DFT results

When C2H5 adsorbate on Rh(111) with a preadsorbed Me-amd density of 2.5 nm⁻² (1.57 nm² cell, Me-amd: N,N'-dimethylacetamidinate) is calculated with optB88-vdW//rev-vdW-DF2 (remark: the same calculation in rev-vdW-DF2 missed its lab check on clean surfaces), the formation energy w.r.t. CH4(g) + H2(g) is 0.91 eV.
We ran hybrid DFT (HSE06) on interstitial-type O defect near the boundary of non-crystalline HfO2 on non-crystalline Al2O3 (5.8 Å into the amorphous HfO2 from interface 1, bonded to 3 Hf + 1 O at charge +2, bonded to 4 Hf at charge -2, Fermi level at the VBM of amorphous HfO2, against O2 molecules) (remark: one site in one model; includes a wider rearrangement of the stack; the defect moves or rebonds away from this site; not converged with the cell's size; its depth differs with its charge; not checked against measurements) and found that its E^f (q = -1) is 2.58 eV and its E^f (q = -2) is 3.52 eV.
When near-interface N_O in an a-Al2O3/a-InGaZnO4 stack (6.6 Å into the amorphous InGaZnO4 from interface 2, at a site bonded to 2 Ga + 1 In + 1 Zn, Fermi level at the VBM of amorphous InGaZnO4, against N2 molecules and O2 molecules) is calculated with hybrid DFT (HSE06) (remark: one site in one model; includes a wider rearrangement of the stack; not converged with the cell's size; an unsure charge correction; not checked against measurements), the E^f (q = +5) is -6.33 eV, the E^f (q = +4) is -3.97 eV and the E^f (q = +3) is -1.23 eV.
We ran DFT (r2SCAN) on H_i near the amorphous-Al2O3/β-Ga2O3(-201) heterointerface (0.2 Å into the β-Ga2O3 from interface 1, bonded to 1 O at charge +1, bonded to 3 Al at charge -1, Fermi level at the VBM of β-Ga2O3, against H2 molecules) (remark: one site in one model; not checked against measurements) and found that its E^f (q = 0) is 2.63 eV and its E^f (q = -1) is 4.63 eV.